{"formula": "N2H4* + F* → NH2NH* + HF* on Mo(110)", "xc": "harmonic transition-state theory on r2SCAN+rVV10//rev-vdW-DF2", "remark": "the same calculation in rev-vdW-DF2 missed its lab check on barriers", "log10 of the reverse rate coefficient in s⁻¹ per surface site at 300 °C, for unit coverages of the reacting species": 8.9}
{"formula": "Br loss from MoO2Br* to give MoO2* and Br* on the Si-terminated (10-11) facet of hexagonal-phase MoSi2", "xc": "harmonic transition-state theory on optB88-vdW//rev-vdW-DF2", "remark": "the same calculation in rev-vdW-DF2 missed its lab check on barriers; the surface itself rearranges", "log10 of the reverse rate coefficient in s⁻¹ per surface site at 300 °C, for unit coverages of the reacting species": 6.5}
{"formula": "the reaction W(OH)Cl4* → WOCl4* + H* on Si-terminated tetragonal WSi2(112)", "xc": "harmonic transition-state theory on rev-vdW-DF2", "remark": "this method missed its lab check on barriers; only an estimate, as no saddle converged", "log10 of the reverse rate coefficient in s⁻¹ per surface site at 300 °C, for unit coverages of the reacting species": 1.8}
{"formula": "reaction AlCpI2* → AlI2* + (Cp)* on Al-terminated θ-CuAl2(001)", "xc": "harmonic transition-state theory on RPBE//rev-vdW-DF2", "log10 of the reverse rate coefficient in s⁻¹ per surface site at 300 °C, for unit coverages of the reacting species": 5.1, "log10 γ at 300 °C, γ = reaction probability per gas-surface collision": -3.7}
{"formula": "surface reaction AlH(CH3)2Cl* + TaCl4* ⟶ Ta(CH3)Cl4* + AlH(CH3)Cl* on the Al-terminated Al3Ta(110) slab", "xc": "harmonic transition-state theory on rev-vdW-DF2", "remark": "this method missed its lab check on barriers; the saddle is only one stage's, and another may be higher; the barrier may be too low, as DFT didn't follow the whole path; DFT didn't follow the whole path", "log10 of the reverse rate coefficient in s⁻¹ per surface site at 300 °C, for unit coverages of the reacting species": -1.8}
{"formula": "*MoO(NH3) → *MoO + *NH3 on β-Mo2N(001) (Mo/N-terminated)", "xc": "harmonic transition-state theory on r2SCAN+rVV10//rev-vdW-DF2", "remark": "the same calculation in rev-vdW-DF2 missed its lab check on barriers; the program warned about an electronic state", "log10 of the reverse rate coefficient in s⁻¹ per surface site at 300 °C, for unit coverages of the reacting species": 4.8}
{"formula": "the reaction Ti(N(CH3)2)Cl2* → Ti(N(CH3)2)Cl* + Cl* on Al-terminated Al3Ti(110)", "xc": "harmonic transition-state theory on rev-vdW-DF2", "remark": "this method missed its lab check on barriers; the program warned about an electronic state", "log10 of the reverse rate coefficient in s⁻¹ per surface site at 300 °C, for unit coverages of the reacting species": 11.3}
{"formula": "the reaction cyclo[CH(SiI)CHCHCHCH]* → cyclo[CH(Si)CHCHCHCH]* + I* on Si-terminated TaSi2(10-12)", "xc": "harmonic transition-state theory on r2SCAN+rVV10//rev-vdW-DF2", "remark": "the same calculation in rev-vdW-DF2 missed its lab check on barriers; the surface itself rearranges; the barrier may be too low, as DFT didn't follow the whole path", "log10 of the reverse rate coefficient in s⁻¹ per surface site at 300 °C, for unit coverages of the reacting species": 6.0}
{"formula": "dissociation of adsorbed Si2H6 into adsorbed SiH3SiH2 and H on the Si-terminated C54-TiSi2(111) surface precovered with 4.4 CH3CH(CH3)O/nm²", "case": "periodic surface cell of 1.36 square nanometres", "xc": "harmonic transition-state theory on r2SCAN+rVV10//rev-vdW-DF2", "remark": "the same calculation in rev-vdW-DF2 missed its lab check on clean surfaces' barriers; the surface itself rearranges; the layer rearranges into a higher form than its reference, and a lower one may exist; an adsorbed state may be short-lived; the layer has a lower arrangement that the search missed; counts from the reactant's rearranged layer; the top may be too high, as its layer is in a higher form than the reactant's; the search may have missed a lower arrangement of the layer; the barrier may be far too high, as the top wasn't joined to the reactant; no saddle, as the path falls straight to the products; further bonds break past the saddle", "log10 of the reverse rate coefficient in s⁻¹ per surface site at 300 °C, for unit coverages of the reacting species": 8.5}
{"formula": "BF3* → BF2* + F* on Ir(111)", "xc": "harmonic transition-state theory on RPBE//rev-vdW-DF2", "log10 of the reverse rate coefficient in s⁻¹ per surface site at 300 °C, for unit coverages of the reacting species": 11.1, "log10 γ at 300 °C, γ = reaction probability per gas-surface collision": -14.2}
{"formula": "surface reaction SiIN(C(CH3)(NCH3))(CH3)(ads) → SiN(C(CH3)(NCH3))(CH3)(ads) + I(ads) on δ-Ni2Si(100) (Ni termination, b < a < c setting)", "xc": "harmonic transition-state theory on RPBE//rev-vdW-DF2", "remark": "the surface itself rearranges", "log10 of the reverse rate coefficient in s⁻¹ per surface site at 300 °C, for unit coverages of the reacting species": 3.7}
{"formula": "Al(CH3)2Cl* → Al(CH3)2* + Cl* on Ni(111)", "xc": "harmonic transition-state theory on RPBE//rev-vdW-DF2", "remark": "the path may not begin at the reactant's pose; it probably has a faster way to split", "log10 of the reverse rate coefficient in s⁻¹ per surface site at 300 °C, for unit coverages of the reacting species": 10.6, "log10 γ at 300 °C, γ = reaction probability per gas-surface collision": -3.9}
{"formula": "surface reaction Al(C2H5)(CH3)(a) → Al(C2H5)(a) + CH3(a) over Al-terminated TiAl(110) (γ phase)", "xc": "harmonic transition-state theory on optB88-vdW//rev-vdW-DF2", "remark": "the same calculation in rev-vdW-DF2 missed its lab check on barriers; no saddle, as the path falls straight to the products; a reactant or product has no intact minimum", "log10 of the reverse rate coefficient in s⁻¹ per surface site at 300 °C, for unit coverages of the reacting species": 11.0}
{"formula": "SiBrI2(ads) → SiI2(ads) + Br(ads) on Si-terminated NbSi2(10-12)", "xc": "harmonic transition-state theory on r2SCAN+rVV10//rev-vdW-DF2", "remark": "the same calculation in rev-vdW-DF2 missed its lab check on barriers; the surface itself rearranges", "log10 of the reverse rate coefficient in s⁻¹ per surface site at 300 °C, for unit coverages of the reacting species": 3.2}
{"formula": "the reaction C2H6* → C2H5* + H* on Rh(211)", "xc": "harmonic transition-state theory on RPBE//rev-vdW-DF2", "log10 of the reverse rate coefficient in s⁻¹ per surface site at 300 °C, for unit coverages of the reacting species": 6.2, "log10 γ at 300 °C, γ = reaction probability per gas-surface collision": -9.1}
{"formula": "splitting of adsorbed SiIN(C(CH3)(NCH3))(CH3) into surface-bound SiI and N,N'-dimethylacetamidinate fragments on the CoSi(100) face terminated by both cobalt and silicon", "case": "Me-amd: N,N'-dimethylacetamidinate", "xc": "harmonic transition-state theory on r2SCAN+rVV10//rev-vdW-DF2", "remark": "the same calculation in rev-vdW-DF2 missed its lab check on barriers; close to its periodic image, so may depend on the cell's size; the slab's lower magnetic state isn't used", "log10 of the reverse rate coefficient in s⁻¹ per surface site at 300 °C, for unit coverages of the reacting species": 6.9}